DFT results

AgMg₂InS₄(010) surface [Cm, monoclinic]
functional: r²SCAN
valence band maximum below the vacuum level: 5.83 eV

SrMgCdP₂(102) surface [P2₁/c, monoclinic]
functional: r²SCAN
valence band maximum below the vacuum level: 3.90 eV

MoO₃(001) surface [P2₁2₁2₁, orthorhombic]
functional: r2SCAN+U
valence band maximum below the vacuum level: 7.98 eV
measured: MoO3 (Pnma): ionisation energy = 9.5 eV

Pb2MgTeO6 [R-3], (11-20) surface
functional: r2SCAN+rVV10
valence band maximum below the vacuum level: 6.16 eV

FeAlCrO₄(110) surface [Imma, orthorhombic]
functional: r²SCAN
valence band maximum below the vacuum level: 3.61 eV

DyIn3O6 [Ia-3], (111) surface
functional: r²SCAN
remark: 4f levels left out
valence band maximum below the vacuum level: 6.20 eV

RbBe2(BO3)F2 [R32], (0001) surface
functional: r²SCAN
valence band maximum below the vacuum level: 5.81 eV

NaCuZnSiS₄(100) surface [I4̄, tetragonal]
functional: r²SCAN
valence band maximum below the vacuum level: 5.49 eV

rock-salt MgS(100) surface
functional: r2SCAN+rVV10
valence band maximum below the vacuum level: 5.72 eV

Co₃WN₄(010) surface [Pmn2₁, orthorhombic]
functional: r²SCAN
valence band maximum below the vacuum level: 4.86 eV

Sr₂Pa₂O₇(211) surface [Fd3̄m, cubic]
functional: r²SCAN
valence band maximum below the vacuum level: 3.74 eV

NaCa₁₂BiSn₄Te₁₈(110) surface [P4/mmm, tetragonal]
functional: r²SCAN
valence band maximum below the vacuum level: 4.23 eV

AgAuSe(101̄) surface [P2₁/m, monoclinic]
functional: r²SCAN
valence band maximum below the vacuum level: 5.35 eV

PmCdF₅(001) surface [P1̄, triclinic]
functional: r2SCAN+rVV10
remark: 4f levels left out
valence band maximum below the vacuum level: 8.31 eV

Ba₃CoO₅(100) surface [P4/ncc, tetragonal]
functional: r2SCAN+rVV10
valence band maximum below the vacuum level: 3.45 eV

Mg3Sc2GeS4 [Cm], (010) surface
functional: r²SCAN
valence band maximum below the vacuum level: 4.47 eV